Task: estimate the HSE06 on r2SCAN+rVV10 geometries result for 2L In2S3 (α-In2Se3 type, fourfold sides outward, AbBcA BaCcB) (2 GPa pressure applied perpendicular to the layers, first letter is the lowest site, anion sites in capitals) (remark: not checked against measurements; a layer's own planes slip at some shifts, so it may keep its form only by symmetry).
Answer: mean electrostatic potential at the upper layer's atoms minus the lower's -9.4 mV

Task: estimate the HSE06 on r2SCAN+rVV10 geometries result for a parallel-aligned GaS homobilayer with AbbA-BccB stacking order (8 GPa pressure applied perpendicular to the layers, first letter is the lowest site, anion sites in capitals) (remark: not checked against measurements).
Answer: mean electrostatic potential at the upper layer's atoms minus the lower's -26.5 mV